DFT results

According to r2SCAN+D3(BJ)-ATM+SOC, BaCa2Sn in Cmcm, No. 63 ((001) in-plane biaxial strain of +1.6%, no out-of-plane cell relaxation) has an average DOS within approximately ±0.2 eV of the Fermi level of 0.323 states/eV per atom, an energy difference ΔE with respect to the unstrained lattice of 3.911 meV per atom and a mean biaxial stress (tension positive) of 0.912 GPa.
According to r2SCAN meta-GGA, BeZnSe2 in Pmc21, No. 26 has a theoretical direct gap Eg,dir of 2.977 eV.
At the AM05+SOC level, VSe2 in P-3m1 (spins alternating (0001) planes) (remark: doubtful: it includes the strain energy of another functional's geometry) shows an energy difference E − EFM (reference initialized as FM) of -1.02 meV per V atom.
According to B3PW91, cinnabar CdTe (+3% shear deformation between [11-20] and [1-100]) (remark: doubtful) has a theoretical direct gap Eg,dir of 1.333 eV. As measured, unstrained CdTe (cubic, F-43m) has a band gap of 1.45 eV.
At the MS-PBEl level, Fe2MnPd in Fm-3m, No. 225 shows an average DOS within approximately ±0.2 eV of the Fermi level of 0.917 states/eV per atom, a Fermi-surface average of vF of 2.950 10⁵ m/s, a DOS spin polarization near EF of -70.69 % and a largest local magnetic moment (spin contribution) of 3.213 μB.
At the MACE-MPA-0 (machine-learned potential) level, La4Al2O in I4/mmm, No. 139 shows a c44 of 17.01 GPa, a polycrystalline Poisson's ratio ν (Hill average) of 0.295, a longitudinal acoustic velocity (polycrystalline average) of 3.943 km/s, an aggregate shear-wave velocity VS of 2.126 km/s and an elastic Debye temperature θD of 232.5 K.
According to MACE-MPA-0 (machine-learned potential), RhCo6Pt in P-6m2, No. 187 has a shear modulus (VRH average) of 95.84 GPa, a Young's modulus E in the Hill approximation of 250.5 GPa, a c11 of 350.9 GPa, a c12 of 163.4 GPa, a c13 of 128.4 GPa and a c33 of 401.9 GPa.
According to DFT (PBEsol), Ni6FeCo5 in Immm, No. 71 has an average DOS within approximately ±0.4 eV of the Fermi level of 1.445 states/eV per atom, a DOS spin polarization near EF of -71.86 % and a largest local magnetic moment (spin contribution) of 2.694 μB.
At the HSE06+D3(BJ) level, As2SSe2 in C2/m, No. 12 (external pressure of 2 GPa) shows a R at 589 nm of 49.39 %, an index of refraction n for 589 nm light of 5.179, an index of refraction n for 193 nm light of 1.166 and an optical extinction coefficient at a wavelength of 193 nm of 2.163. In the lab, As2SSe2 (amorphous) at ambient pressure shows a refractive index of 2.7 (at 1550 nm).
According to r2SCAN+D3(BJ), C34H54Te2 in P-1, No. 2 (remark: doubtful: the cell isn't fully relaxed) has a hole effective mass (harmonic mean over directions) of 1.835 mₑ.
According to PET-OMat-S (machine-learned potential), SrPtAl in P213, No. 198 has a lowest q = 0 optical phonon frequency ν_opt (minus sign if imaginary) of 43.49 cm^-1.
At the DFT (PBEsol) level, In2Al3N5 in C2/m (-1% biaxial strain in the (001) plane) shows a conduction-band effective mass of 0.35 mₑ.
According to r2SCAN+D3(BJ), MoNbS4 in Pmmn, No. 59 has an a-axis length of 3.263 angstrom, a length of lattice vector b of 12.15 angstrom, a unit-cell parameter c of 5.654 angstrom, a mass per unit volume of 4.700 g/cm^3 and an average nearest-neighbor distance of 2.418 angstrom.
According to HSE06 hybrid DFT, Ga2AlAs3 in Cmc21, No. 36 (Cmc21 configuration, 33% heteroatomic pairs) has an a-axis length of 4.005 angstrom, a length of lattice vector b of 20.80 angstrom, a unit-cell parameter c of 6.589 angstrom, a mass per unit volume of 4.735 g/cm^3 and an average nearest-neighbor distance of 2.454 angstrom.
According to r2SCAN-L, MgSn2As2 in Cmc21, No. 36 (lattice fixed to that of MgSn2Sb2) has a theoretical bandgap energy of 0.00 eV.
According to MS0, Ca2Ag2ZrSe4S in Cm, No. 8 has a hole effective mass (harmonic mean over directions) of 0.485 mₑ.
At the r2SCAN meta-GGA level, PdAgSn in P4/nmm, No. 129 (lattice fixed to that of PdNiSn) shows a theoretical bandgap energy of 0.00 eV.
At the rVV10 level, SbSe2 in C2/m shows a theoretical bandgap energy of 0.52 eV.
According to HSE06 hybrid DFT, Ag3PTe2S2 in Pc, No. 7 has a theoretical bandgap energy of 1.63 eV.
At the r2SCAN meta-GGA level, BaS in Pm-3m, No. 221 (external pressure of 3 GPa) shows a theoretical direct gap Eg,dir of 1.886 eV. Measurements on BaS (NaCl type, Fm-3m) at ambient pressure find a smallest direct gap of 3.94 eV (single crystal, 2 K, direct gap at X point).
At the rVV10 level, C2F6Hg2O6Se2 in P-1 (at 1.5 GPa) (remark: doubtful) shows a hole effective mass (harmonic mean over directions) of 4.014 mₑ.
At the optB88-vdW level, Hf3Ta2WN6 in P3m1, No. 156 (+3% axial strain in the [11-20] direction) shows an average DOS within approximately ±0.4 eV of the Fermi level of 0.337 states/eV per atom.
At the HSE06 hybrid DFT level, LaIr2Zn2 in I4/mmm shows an average DOS within approximately ±0.2 eV of the Fermi level of 0.310 states/eV per atom.
According to DFT (PBEsol), Li2Cu2O3 in I41/amd has a formation energy of -1.01 eV atom⁻¹.